* CaScAuSn (space group F-43m): r²SCAN real part of the relative permittivity at 633 nm 2.8, Im(ε) at 633 nm 13
* BaNi<sub>2</sub>Al<sub>2</sub> (space group P4/nmm, No. 129): r²SCAN real part of the relative permittivity at 633 nm -7.7, Im(ε) at 633 nm 14
* Y<sub>2</sub>Rh<sub>5</sub>SiB<sub>2</sub> (space group P4/mbm, No. 127): r²SCAN real part of the relative permittivity at 633 nm 5.9, Im(ε) at 633 nm 18
* SrIr (space group Cmcm, No. 63): r²SCAN real part of the relative permittivity at 633 nm 7.9, Im(ε) at 633 nm 10
* ordered PtZn<sub>2</sub>Ga<sub>0.5</sub>Al<sub>0.5</sub> (space group P-6m2, No. 187): r²SCAN real part of the relative permittivity at 633 nm 5.3, Im(ε) at 633 nm 16
* Fe<sub>2</sub>RhSi (space group P4mm, No. 99): r²SCAN real part of the relative permittivity at 633 nm -2.4, Im(ε) at 633 nm 22
* Ti2TaAlC2 (space group P63/mmc): r²SCAN real part of the relative permittivity at 633 nm 1.6, Im(ε) at 633 nm 19
* SrIr<sub>6</sub>Ge<sub>3</sub>Si (space group P-6m2, No. 187): r²SCAN real part of the relative permittivity at 633 nm 5.6, Im(ε) at 633 nm 22
* Mg<sub>2</sub>Ga<sub>2</sub>Al<sub>3</sub> (space group Cmmm, No. 65): r²SCAN real part of the relative permittivity at 633 nm -35, Im(ε) at 633 nm 24
* Ti4CoCu (space group P4/mmm): r²SCAN real part of the relative permittivity at 633 nm 1.1, Im(ε) at 633 nm 29
* Eu (space group Cmme): r²SCAN real part of the relative permittivity at 633 nm -5.6, Im(ε) at 633 nm 15
* Sr<sub>2</sub>Pt<sub>3</sub>CuGe<sub>4</sub> (space group P-4m2, No. 115): r²SCAN real part of the relative permittivity at 633 nm -9.6, Im(ε) at 633 nm 14